Relaxed structures from a DFT study of Be on Al's site at the Al core of the 30° Shockley partial in AlAs (F-43m)

They can include metastable forms and reference structures, such as a clean host or a free molecule. Learned potentials proposed many of the starting structures, and made any amorphous part.

The defect in the dipole's cell (Al287As288Be, charge -1), relaxed in r2SCAN:
576
Lattice="21.4726 -19.6914 0.9582 20.3661 19.6914 -0.876 0 0 16.0645" pbc="T T T"
As 12.511 9.413 -0.379
Al 14.846 10.226 -0.257
Al 28.778 10.247 -0.305
As 17.216 6.14 -0.208
As 24.191 6.136 -0.168
Al 19.538 6.953 -0.172
Al 26.499 6.961 -0.223
As 19.515 9.412 -0.188
As 26.471 9.412 -0.228
Al 21.837 10.231 -0.179
As 14.871 12.694 -0.235
Al 17.206 13.508 -0.157
Al 24.161 13.515 -0.171
As 21.952 2.858 -0.088
Al 24.257 3.681 -0.11
As 21.842 12.689 -0.146
As 17.263 15.97 -0.07
As 24.192 15.971 -0.095
Al 15.185 0.397 0.025
Al 22.089 0.403 0.039
Al 19.6 16.803 -0.042
As 12.924 -0.443 0.06
Al 26.923 -2.862 0.238
Al 12.98 -2.899 0.258
As 29.342 -6.954 0.384
As 31.687 -3.602 0.375
Al 10.745 -6.254 0.465
Al 31.667 -6.091 0.475
As 10.739 -3.846 0.471
As 8.41 -7.008 0.604
Al 6.14 -2.874 0.732
Al 34.035 -2.813 0.789
As 6.209 -0.411 0.912
Al 3.952 0.424 0.965
As 34.149 -0.352 1.121
As 41.233 -0.424 1.072
Al 38.945 0.413 1.124
As 4.235 2.88 1.21
Al 6.607 3.662 1.29
Al 34.544 3.751 1.444
As 6.655 6.135 1.378
As 34.588 6.193 1.501
Al 9.003 6.922 1.546
Be 32.261 0.684 1.572
As 32.282 2.876 1.647
Al 11.344 10.256 1.607
As 11.43 2.805 1.655
As 13.704 6.129 1.704
Al 29.963 7.003 1.665
As 29.947 9.444 1.684
Al 13.749 3.661 1.776
Al 27.709 3.702 1.826
As 20.709 6.136 1.844
As 27.665 6.154 1.78
Al 16.032 6.949 1.787
Al 23.023 6.954 1.837
As 16.02 9.414 1.762
As 22.995 9.409 1.825
Al 18.349 10.228 1.818
Al 25.31 10.229 1.788
As 25.304 12.679 1.821
As 18.462 2.862 1.888
As 25.42 2.858 1.905
Al 20.774 3.679 1.905
As 18.365 12.689 1.85
Al 20.691 13.511 1.872
Al 23.065 16.808 1.936
As 9.534 -0.602 2.021
Al 11.714 0.367 2.031
Al 18.616 0.407 2.038
Al 25.586 0.404 2.028
As 20.739 15.97 1.954
As 16.324 -0.417 2.065
As 23.281 -0.419 2.053
As 30.358 -0.332 2.053
As 18.754 -16.815 2.198
Al 21.075 -15.984 2.167
As 21.145 -13.522 2.244
Al 21.143 -6.146 2.249
As 21.089 -3.689 2.18
Al 16.433 -2.873 2.194
Al 23.404 -2.875 2.188
Al 16.533 -12.688 2.298
Al 23.472 -12.704 2.256
As 16.535 -10.236 2.326
As 23.497 -10.239 2.282
Al 18.849 -9.418 2.281
Al 25.827 -9.426 2.329
As 18.828 -6.962 2.263
As 25.827 -6.958 2.3
Al 14.184 -6.159 2.333
As 14.139 -3.706 2.273
As 28.137 -3.661 2.28
Al 30.463 -2.791 2.321
Al 28.157 -6.134 2.368
As 30.495 -10.284 2.466
Al 11.902 -9.452 2.452
As 11.891 -7.017 2.474
As 32.835 -6.95 2.514
Al 9.565 -2.965 2.457
Al 7.25 -6.192 2.627
Al 35.175 -6.155 2.716
As 7.256 -3.754 2.7
As 35.218 -3.682 2.792
Al 37.575 -2.884 2.896
Al 7.519 0.382 2.904
As 2.817 -0.419 2.967
Al 0.536 0.418 3.021
As 37.726 -0.419 3.097
Al 35.439 0.451 3.102
As 7.804 2.828 3.299
As 35.667 2.892 3.425
Al 33.439 6.997 3.528
Al 10.182 3.579 3.599
Al 31.116 3.764 3.615
As 10.179 6.073 3.583
As 12.512 9.414 3.638
As 31.123 6.202 3.658
Al 12.507 6.931 3.689
Al 28.783 10.251 3.704
As 14.954 2.853 3.821
As 28.855 2.89 3.846
As 17.215 6.136 3.809
As 24.191 6.139 3.845
Al 19.537 6.951 3.846
Al 26.497 6.969 3.79
As 19.516 9.41 3.829
As 26.473 9.419 3.787
Al 14.844 10.234 3.757
Al 21.838 10.23 3.838
As 14.864 12.707 3.778
Al 24.167 13.515 3.844
As 21.948 2.859 3.924
Al 17.273 3.674 3.877
Al 24.25 3.684 3.902
As 21.847 12.689 3.87
Al 17.201 13.512 3.857
As 17.252 15.976 3.942
As 24.208 15.973 3.92
Al 22.094 0.403 4.039
Al 29.034 0.446 3.964
Al 19.591 16.805 3.972
As 12.835 -0.437 4.103
As 19.798 -0.417 4.051
As 26.75 -0.419 4.062
Al 15.126 0.397 4.05
As 22.216 -16.811 4.167
Al 17.616 -15.98 4.219
Al 24.556 -15.988 4.181
As 17.607 -3.694 4.203
As 24.591 -3.691 4.217
Al 19.911 -2.873 4.176
As 17.672 -13.521 4.294
As 24.626 -13.524 4.265
Al 19.991 -12.7 4.259
Al 26.967 -12.721 4.334
As 20.006 -10.24 4.287
As 26.995 -10.25 4.349
Al 15.375 -9.423 4.344
Al 22.328 -9.424 4.286
As 15.354 -6.973 4.331
As 22.315 -6.963 4.265
Al 24.639 -6.152 4.292
Al 17.66 -6.149 4.271
Al 12.963 -2.889 4.276
Al 26.913 -2.873 4.251
As 13.069 -10.257 4.437
As 29.34 -6.957 4.402
As 31.686 -3.613 4.4
Al 29.33 -9.439 4.451
Al 10.719 -6.18 4.482
Al 31.668 -6.107 4.495
As 10.683 -3.737 4.489
As 8.407 -6.998 4.617
Al 6.166 -2.886 4.745
Al 34.045 -2.884 4.808
As 6.312 -0.424 4.896
Al 4.026 0.414 4.965
As 34.301 -0.417 5.137
As 41.182 -0.42 5.082
Al 38.888 0.419 5.132
As 4.25 2.875 5.221
Al 6.615 3.664 5.297
As 6.659 6.136 5.388
Al 34.59 3.766 5.468
As 34.59 6.204 5.525
Al 32.237 0.665 5.635
Al 9.005 6.92 5.561
Al 11.345 10.252 5.624
As 11.412 2.799 5.675
As 32.258 3.044 5.665
As 13.7 6.122 5.722
Al 29.954 7.006 5.678
As 29.944 9.446 5.693
Al 13.741 3.651 5.797
Al 27.69 3.709 5.848
As 27.657 6.159 5.795
Al 16.029 6.945 5.802
As 16.019 9.412 5.774
As 22.996 9.407 5.842
Al 18.348 10.227 5.832
Al 25.31 10.227 5.806
As 25.303 12.677 5.84
As 18.466 2.862 5.904
As 25.405 2.861 5.918
Al 20.777 3.678 5.923
As 20.711 6.135 5.86
Al 23.025 6.952 5.854
As 18.365 12.689 5.861
Al 20.692 13.512 5.884
Al 23.067 16.81 5.945
Al 18.625 0.406 6.041
Al 25.544 0.407 6.041
As 20.741 15.972 5.962
As 16.336 -0.42 6.055
As 23.251 -0.424 6.064
As 30.159 -0.419 6.057
Al 11.641 0.365 6.102
As 18.738 -16.815 6.215
Al 21.065 -15.986 6.183
As 21.083 -3.692 6.197
Al 16.434 -2.875 6.202
Al 23.396 -2.878 6.204
As 21.138 -13.525 6.26
Al 16.537 -12.682 6.317
Al 23.466 -12.706 6.273
As 16.534 -10.232 6.345
As 23.492 -10.243 6.298
Al 18.848 -9.418 6.299
Al 25.822 -9.434 6.347
As 18.825 -6.963 6.282
As 25.817 -6.968 6.317
Al 14.185 -6.162 6.342
Al 21.14 -6.149 6.266
As 14.141 -3.711 6.276
As 28.111 -3.683 6.301
Al 28.146 -6.153 6.389
Al 30.447 -2.872 6.363
As 30.495 -10.286 6.482
Al 11.9 -9.454 6.452
As 11.891 -7.018 6.457
As 32.835 -6.954 6.535
Al 7.249 -6.196 6.648
Al 9.56 -2.973 6.563
Al 35.174 -6.158 6.741
As 7.249 -3.758 6.731
As 35.214 -3.684 6.835
Al 37.573 -2.886 6.918
As 9.586 -0.593 6.912
As 2.828 -0.415 6.947
Al 0.541 0.418 7.006
Al 7.419 0.401 6.971
As 37.72 -0.421 7.131
Al 35.435 0.447 7.244
As 7.784 2.841 7.319
As 35.655 2.895 7.465
Al 10.173 3.576 7.623
As 10.175 6.071 7.602
Al 33.432 7.007 7.556
Al 31.083 3.798 7.711
As 31.108 6.23 7.677
Al 12.504 6.929 7.705
As 12.512 9.411 7.655
Al 28.779 10.245 7.719
As 14.963 2.852 7.836
As 17.217 6.139 7.824
Al 26.497 6.962 7.815
As 19.516 9.412 7.844
As 26.471 9.412 7.805
Al 14.846 10.227 7.772
As 14.871 12.697 7.792
As 21.949 2.857 7.945
As 28.834 2.889 7.856
Al 17.278 3.679 7.892
Al 24.252 3.68 7.929
As 24.19 6.135 7.864
Al 19.539 6.952 7.862
Al 21.837 10.23 7.854
As 21.842 12.689 7.886
Al 17.207 13.508 7.871
Al 24.161 13.514 7.861
As 24.192 15.971 7.936
Al 28.954 0.445 8.023
As 17.264 15.97 7.954
Al 19.601 16.804 7.984
As 12.927 -0.443 8.093
As 19.785 -0.417 8.072
As 26.686 -0.425 8.066
Al 15.188 0.397 8.058
Al 22.085 0.401 8.064
As 22.217 -16.812 8.177
Al 17.608 -15.981 8.242
Al 24.558 -15.991 8.191
As 17.599 -3.691 8.221
As 24.578 -3.698 8.233
Al 19.905 -2.872 8.193
As 17.669 -13.522 8.313
As 24.626 -13.527 8.277
Al 19.988 -12.703 8.277
Al 26.968 -12.728 8.349
As 20.004 -10.243 8.303
Al 22.325 -9.428 8.304
As 15.347 -6.968 8.349
As 22.31 -6.968 8.281
Al 24.632 -6.158 8.31
Al 17.655 -6.146 8.288
Al 12.982 -2.899 8.29
Al 26.896 -2.876 8.275
As 26.994 -10.256 8.365
Al 15.37 -9.419 8.362
As 29.337 -6.962 8.421
As 31.689 -3.619 8.432
As 13.059 -10.242 8.454
Al 29.329 -9.443 8.468
Al 10.746 -6.255 8.496
Al 31.667 -6.109 8.516
As 10.74 -3.847 8.503
As 8.411 -7.009 8.631
Al 6.14 -2.875 8.764
Al 34.044 -2.825 8.846
As 6.208 -0.412 8.943
Al 3.951 0.423 8.993
As 41.227 -0.422 9.086
Al 38.938 0.415 9.137
As 34.178 -0.369 9.203
As 4.235 2.879 9.241
Al 6.607 3.661 9.322
As 6.655 6.134 9.41
Al 34.539 3.76 9.506
As 34.588 6.201 9.543
Al 9.002 6.92 9.579
Al 11.345 10.252 9.642
As 11.431 2.805 9.688
As 32.232 3.024 9.676
As 13.705 6.129 9.737
Al 29.95 7.023 9.706
As 29.942 9.459 9.714
Al 13.75 3.66 9.809
As 27.662 6.15 9.817
Al 16.032 6.949 9.818
As 16.02 9.414 9.793
Al 18.349 10.229 9.849
Al 25.311 10.228 9.823
As 18.465 2.862 9.922
As 25.417 2.859 9.944
Al 20.777 3.677 9.942
Al 27.712 3.695 9.893
As 20.711 6.135 9.878
Al 23.026 6.952 9.873
As 22.997 9.408 9.859
As 18.364 12.691 9.881
As 25.305 12.679 9.854
Al 20.69 13.512 9.903
As 30.072 -0.436 10.004
As 20.737 15.972 9.984
Al 23.064 16.808 9.967
As 9.534 -0.602 10.056
As 16.33 -0.417 10.099
As 23.253 -0.424 10.089
Al 11.715 0.367 10.063
Al 18.622 0.407 10.074
Al 25.547 0.404 10.077
As 18.746 -16.816 10.228
Al 21.069 -15.987 10.196
As 21.081 -3.693 10.213
Al 16.435 -2.872 10.226
Al 23.394 -2.879 10.223
As 21.14 -13.526 10.275
Al 16.532 -12.684 10.336
Al 23.468 -12.71 10.288
As 23.49 -10.248 10.314
Al 18.848 -9.418 10.315
As 18.825 -6.963 10.296
As 25.809 -6.976 10.332
Al 21.139 -6.149 10.282
As 14.141 -3.705 10.306
As 28.092 -3.699 10.317
Al 32.201 0.673 10.344
As 16.534 -10.232 10.36
Al 25.819 -9.439 10.362
Al 14.184 -6.157 10.366
Al 28.136 -6.16 10.405
Al 30.41 -2.846 10.362
As 30.495 -10.286 10.499
Al 11.902 -9.449 10.487
As 11.892 -7.014 10.507
Al 9.565 -2.966 10.489
As 32.838 -6.955 10.552
Al 7.251 -6.195 10.659
As 7.256 -3.756 10.731
Al 35.181 -6.164 10.751
As 35.235 -3.698 10.832
Al 37.591 -2.888 10.93
Al 7.516 0.381 10.936
As 2.814 -0.418 10.993
Al 0.532 0.419 11.045
As 37.797 -0.431 11.127
Al 35.505 0.382 11.205
As 7.803 2.826 11.332
As 35.661 2.857 11.463
Al 10.181 3.579 11.632
As 10.178 6.073 11.616
Al 33.435 7.008 11.573
Al 31.142 3.831 11.727
As 31.107 6.259 11.703
Al 12.507 6.93 11.722
As 12.513 9.412 11.672
Al 28.784 10.251 11.744
As 17.215 6.136 11.841
Al 26.503 6.965 11.832
As 26.475 9.417 11.822
Al 14.845 10.23 11.79
As 14.867 12.7 11.813
As 14.955 2.853 11.854
As 28.892 2.861 11.88
Al 17.274 3.675 11.91
Al 24.257 3.68 11.947
As 24.195 6.137 11.882
Al 19.537 6.951 11.878
As 19.516 9.412 11.86
Al 21.838 10.231 11.87
As 21.846 12.691 11.902
Al 17.203 13.509 11.891
Al 24.166 13.517 11.877
As 21.954 2.858 11.963
As 17.257 15.971 11.98
As 24.205 15.975 11.952
Al 19.593 16.804 12.006
As 12.837 -0.436 12.135
As 19.803 -0.416 12.092
As 26.701 -0.424 12.108
Al 15.129 0.397 12.083
Al 22.1 0.403 12.09
Al 28.998 0.388 12.056
As 22.214 -16.811 12.196
Al 24.554 -15.989 12.212
As 17.608 -3.692 12.237
Al 19.912 -2.872 12.212
Al 17.599 -15.99 12.252
As 17.67 -13.528 12.326
As 24.626 -13.525 12.297
Al 19.988 -12.704 12.292
As 20.004 -10.244 12.319
Al 22.325 -9.428 12.319
As 22.309 -6.968 12.298
Al 24.632 -6.158 12.327
Al 17.662 -6.146 12.305
As 24.577 -3.699 12.252
Al 12.964 -2.888 12.309
Al 26.895 -2.874 12.294
Al 26.966 -12.722 12.366
As 26.996 -10.25 12.382
Al 15.377 -9.418 12.378
As 15.355 -6.968 12.365
As 29.344 -6.955 12.434
As 31.702 -3.594 12.424
As 13.072 -10.247 12.472
Al 29.332 -9.437 12.484
Al 10.72 -6.18 12.515
Al 31.671 -6.089 12.524
As 10.684 -3.736 12.521
As 8.407 -6.998 12.651
Al 6.165 -2.887 12.777
Al 34.082 -2.858 12.846
As 6.307 -0.424 12.927
Al 32.285 0.668 12.943
Al 4.02 0.414 12.996
As 41.207 -0.422 13.119
As 34.425 -0.446 13.248
Al 38.918 0.414 13.175
As 4.248 2.875 13.253
Al 6.614 3.664 13.329
As 6.658 6.137 13.421
Al 34.573 3.759 13.498
As 34.6 6.202 13.554
Al 9.005 6.921 13.594
As 11.411 2.8 13.707
As 32.287 2.999 13.701
Al 29.957 7.013 13.735
As 29.944 9.453 13.74
Al 11.344 10.258 13.655
Al 13.74 3.651 13.829
As 13.7 6.122 13.755
As 27.666 6.147 13.831
Al 16.028 6.945 13.834
As 16.019 9.411 13.809
Al 25.31 10.228 13.839
As 18.466 2.863 13.937
Al 27.725 3.69 13.877
As 20.711 6.136 13.893
Al 23.026 6.953 13.887
As 22.996 9.409 13.874
Al 18.348 10.227 13.865
As 18.365 12.689 13.897
As 25.303 12.678 13.872
Al 20.691 13.512 13.918
As 25.427 2.859 13.959
Al 20.777 3.679 13.957
As 20.74 15.972 13.998
Al 23.066 16.811 13.979
As 16.337 -0.419 14.09
As 23.27 -0.42 14.119
As 30.296 -0.356 14.054
Al 11.641 0.366 14.132
Al 18.625 0.407 14.078
Al 25.572 0.405 14.111
As 18.742 -16.815 14.244
Al 21.065 -15.986 14.213
As 21.086 -3.689 14.233
Al 16.434 -2.874 14.236
Al 23.4 -2.875 14.243
As 21.141 -13.524 14.292
Al 16.539 -12.68 14.348
Al 23.468 -12.704 14.305
As 23.494 -10.241 14.33
Al 18.851 -9.415 14.332
As 18.828 -6.96 14.315
As 25.822 -6.963 14.348
Al 21.142 -6.146 14.3
As 14.142 -3.709 14.309
As 28.126 -3.671 14.325
As 16.539 -10.229 14.377
Al 25.825 -9.43 14.378
Al 14.186 -6.16 14.376
Al 28.151 -6.138 14.416
Al 30.451 -2.798 14.363
As 30.496 -10.284 14.515
Al 11.901 -9.449 14.488
As 11.891 -7.015 14.491
As 32.835 -6.949 14.565
Al 9.559 -2.973 14.595
Al 7.249 -6.196 14.682
Al 35.177 -6.163 14.777
As 7.248 -3.758 14.764
As 35.226 -3.699 14.871
As 9.583 -0.593 14.936
Al 37.579 -2.884 14.955
As 2.83 -0.415 14.985
Al 0.545 0.418 15.05
Al 7.417 0.401 15.002
As 37.772 -0.425 15.183
Al 35.488 0.435 15.282
As 7.783 2.841 15.351
As 35.676 2.891 15.485
As 10.175 6.071 15.634
Al 33.436 7.007 15.579
Al 10.172 3.576 15.655
Al 31.15 3.748 15.739
As 31.128 6.196 15.716
Al 12.503 6.93 15.737
As 14.962 2.852 15.868
As 28.877 2.885 15.894
Al 17.276 3.68 15.924
As 19.788 -0.415 16.109
As 26.802 -0.407 16.118
Al 29.116 0.443 16.066
As 22.217 -16.811 16.21
Al 24.558 -15.989 16.224
Al 19.906 -2.87 16.227
Al 17.616 -15.98 16.273
As 17.677 -13.52 16.343
As 24.628 -13.525 16.31
Al 19.993 -12.698 16.309
As 20.01 -10.239 16.336
Al 22.331 -9.421 16.336
As 22.319 -6.961 16.314
Al 17.657 -6.145 16.321
Al 24.643 -6.147 16.341
As 17.601 -3.69 16.254
As 24.599 -3.686 16.266
Al 26.969 -12.725 16.381
As 26.996 -10.251 16.397
Al 15.372 -9.419 16.393
As 15.348 -6.968 16.382
As 13.062 -10.242 16.485
Al 29.331 -9.436 16.499
